r2SCAN gives LiY4AlSi2 in #25 a magnetic moment per atom of 0.09 μ_B/atom.